DFT results

Crystal	Space group	System	Functional	Electron affinity χ [eV]
scandium indium sulfide (ScInS3)	P21/m, monoclinic	2D slab, 2 layers	vdW-DF2	4.87
CsH2N(110) slab	P21/m, monoclinic	9.6 Å film	PBEsol+D3(BJ)	1.10